GGA-PBEsol run on AlBN2 [P3m1, No. 156], uniaxial strain ∥ [11-20]: -3% finished: unit-cell parameter a = 2.862 Å, unit cell dimension c = 4.688 Å, density = 3.362 g/cc, average nearest-neighbor distance ⟨d_NN⟩ = 1.626 Å, shortest N–neighbor distance in the first coordination shell = 1.515 Å, d_max from N to its first coordination shell = 1.893 Å
GGA-PBEsol run on Ti-W-Ru compound Ti3W3Ru7 [R3m, No. 160], (0001) in-plane biaxial strain of -2.4% finished: unit-cell parameter a = 4.894 Å, unit cell dimension c = 27.04 Å, density = 12.46 g/cc, average nearest-neighbor distance ⟨d_NN⟩ = 2.563 Å, shortest W–neighbor distance in the first coordination shell = 2.764 Å, d_max from W to its first coordination shell = 3.103 Å
GGA-PBE run on SnSiGe2 [R3m, No. 160] finished: unit-cell parameter a = 4.172 Å, unit cell dimension c = 20.53 Å, density = 4.701 g/cc, average nearest-neighbor distance ⟨d_NN⟩ = 2.489 Å
PBE+D3(BJ) run on tungsten molybdenum sulfide W3MoS8 [Imm2, No. 44], uniaxial strain ∥ [100]: -2% finished: unit-cell parameter a = 3.090 Å, cell parameter along the b axis = 24.29 Å, unit cell dimension c = 5.483 Å, density = 7.296 g/cc, average nearest-neighbor distance ⟨d_NN⟩ = 2.395 Å, shortest S–neighbor distance in the first coordination shell = 2.391 Å